An Al atom (bonded to 8 Ti at 2.65 to 2.92 Å; in the electrode's outer plane) in a stack of amorphous HfO2 between Ti3AlC(001) electrodes was studied in PBEsol ΔSCF on r2SCAN geometries (remark: atoms' shifts narrowly missed their lab check; one small model of the interface; the stack's own moments are left out; the frozen core made Al's shifts 12% off in test molecules), where its ΔBE (Al 2p, vs. electrode-interior mean) equals -0.33 eV, its initial-state contribution to the Al 2p core-level shift relative to the mean line inside the electrode equals -0.18 eV and its final-state effect on the aluminum 2p binding energy relative to the average inside the electrode equals -0.15 eV.